Simulation summary

melt-quenched amorphous InGaZnO4 (quench rate 3 K/ps), Ga atom (bonded to 4 O; 3.55 Å from the defect) at interstitial H (charge -1; as a hydroxyl; nearest metals Zn at 2.3 Å, Zn at 2.6 Å, Zn at 2.6 Å, In at 2.7 Å and Zn at 2.9 Å); r²SCAN (remark: such values missed their lab check; a learned potential made the glass; metals trap two of the electrons, and in HSE06 such forms are almost never as stable as charge +1; includes a lasting rearrangement of the glass); nuclear quadrupole coupling constant C_Q of ⁷¹Ga 17.9 MHz; asymmetry parameter η of the electric field gradient tensor 0.27